Simulation summary

Task: estimate the r2SCAN result for rhombohedral FeRe3Zr2 (R-3m).
Answer: atomic volume 17 Å^3/atom

Task: estimate the r2SCAN+U result for monoclinic ThFeI5Br (Cc) (remark: the magnetic order is undecided).
Answer: net magnetic moment μ 0.5 Bohr magnetons per atom

Task: estimate the r2SCAN+rVV10 result for Ba2Co2As2Cl (I4/mmm).
Answer: computed bandgap energy 0.0 eV

Task: estimate the r2SCAN result for Pr2FeAlO6 (I4/mmm).
Answer: volumetric mass density 6.80 g/cm³ and energy relative to competing phases 69 meV atom⁻¹

Task: estimate the r2SCAN result for tetragonal Co2Fe2Ti3Si (P-4m2).
Answer: volumetric mass density 6.77 g/cm³, energy relative to competing phases 98 meV atom⁻¹, cohesive energy E_c 5.08 eV per atom and total DOS at the Fermi energy 0.38 per eV per atom

Q: What does PBE give for orthorhombic strontium indium sulfide (Cccm)?
A: The volumetric mass density is 3.93 g/cm³ and the cohesive energy E_c is 3.69 eV per atom.

Q: What does r2SCAN give for tetragonal FeBa3O5 (I422)?
A: The atomic volume is 17 Å^3/atom.

Q: What does r2SCAN give for trigonal ZrPtS2 (P3m1)?
A: The net magnetic moment μ is 0.0 Bohr magnetons per atom.